Calculated properties

Calculations on an O atom (bonded to 1 In and 2 Zn at 1.92 to 2.12 Å) in InGaZnO4 (amorphous, low density, 4.75 g/cm³) (defect-free, quenched sample 6) with HSE06 on r2SCAN geometries (remark: such values missed their lab check; a learned potential made the glass) yield a ¹⁷O QCC (C_Q) of 4.45 MHz.